Calculated properties

Q: What does r2SCAN give for Cs2Pb2Cl3I3 [P-4m2]?
A: The calculated E_g is 2.24 eV.

Q: What does LDA give for Mg3ZnO4 [Pm-3m] (under 10 GPa)?
A: The calculated E_g is 2.76 eV.

Task: estimate the PBE+D3(BJ) result for CaIn2Si2 [P4mm] (ε_[001] = +1.5%, uniaxial).
Answer: calculated E_g 0.00 eV

Q: What does PW91 give for HgGeSe2 [Pmn2_1] ((001)-plane biaxial strain: +2.4%, cell clamped out of plane) (remark: doubtful)?
A: The calculated E_g is 0.48 eV.

Task: estimate the HSE06 result for Pb3ZrTi2O9 [Cm].
Answer: calculated E_g 3.39 eV

Task: estimate the PBE0 result for InGaTe2 [I222] (remark: doubtful: the step to a band edge, which was taken from another method's bands, may not hold here).
Answer: calculated E_g 1.19 eV

Task: estimate the HSEsol result for an ultrathin sheet of WMoSe4 (remark: doubtful: the step to a band edge, which was taken from another method's bands, may not hold here).
Answer: calculated E_g 0.25 eV

Q: What does HSE06@PBE give for Na2AgI3 [P-3m1] ((0001)-plane biaxial strain: +1.6%, cell clamped out of plane)?
A: The calculated E_g is 3.51 eV.